At the ωB97M-V//r2SCAN+rVV10 with a CCSD(T) cluster correction level, the reaction N-H* + SiMe3(NEt2) → N-SiMe3* + HNEt2 (first ligand exchange) on (0001) surface of β-Si$_3$N$_4$ covered by 6.0 NH$_2$ and 6.0 NH per nm² (slab model with a 1.50 nm² lateral cell) (remark: r2SCAN+rVV10 missed its lab check on barriers; a higher saddle may lie on the way; the by-product is still bonded) shows a reverse barrier (from the adsorbed products) of 0.20 eV.
At the ωB97M-V//r2SCAN+rVV10 level, the etch step *TiCl2 + *O + HF(g) + HF(g) → *TiCl2-F + *O-H + HF(g) (HF splitting its H-F bond over TiCl2 and O, with a second HF as the proton's relay) on rutile TiO$_2$(110) after chlorination to a terminal Cl density of 2.6/nm² and a bridging Cl density of 2.6/nm² (initial bond lengths of one Ti at the site: Ti–O 1.83, 1.84, 1.96, 2.01 Å and Ti–Cl 2.47, 2.50 Å, 1.15 nm² cell) (remark: not checked against measurements; a barrierless path may exist; a higher saddle may lie on the way; includes the strain of a crowded layer; other bonds change too; sensitive to the slab's thickness; the barrier may be largely the molecule's release from another site; the product isn't quite the equation's; the saddle covers only a later part of the step; the saddle covers only part of the step) shows a reverse barrier (from the adsorbed products) of 1.45 eV.